First-principles data

HSE06 gives Tl2Ce2O7 [Fd-3m] a theoretical minimum vertical gap between the valence and conduction bands of 2.42 eV.

r2SCAN predicts that La4ZrN5 [I4] has a net magnetization of 0.00 μ_B/atom.

r2SCAN gives Ce8BiTh3O24 [P3m1] (remark: the magnetic order is undecided) a net magnetization of 0.03 μ_B/atom.

HSE06 predicts that Cd30SnSe22S10 [Cm] has a theoretical VBM–CBM gap of 1.38 eV.

r2SCAN+rVV10 gives InNbMoO7 [P-3] a compression modulus of 68 GPa.

r2SCAN gives the (11-21) surface of YFe3Si2 [P6/mmm] a work function of 3.75 eV.

r2SCAN+rVV10 gives a (10-14)-oriented surface of KScSeS [R3m] a surface energy γ of 0.47 J m-2.

HSE06 predicts that KLaSiO4 [Pnma] has a theoretical minimum vertical gap between the valence and conduction bands of 6.48 eV.